Computed values

Within HSE06 hybrid DFT, Nb₃CN₂ (space group No. 189) is found to have a D(E) averaged from about 0.2 eV below to about 0.2 eV above EF of 0.367 states/eV per atom.

Within r2SCAN meta-GGA, Ag10InSn (space group C2/m) (+3% biaxial strain in the (001) plane) is found to have a unit cell dimension a of 8.749 angstrom, a lattice constant b of 8.734 angstrom, a c lattice constant of 6.154 angstrom, a density of 9.921 g/cm3, a mean nearest-neighbour distance of 2.883 angstrom and a minimum first-shell distance around Sn of 2.923 angstrom.